Simulation summary

Calculations on Mg2CdSc3Ta3 (#42) with PET-OMat-S (machine-learned potential) yield a bulk modulus of 74 GPa.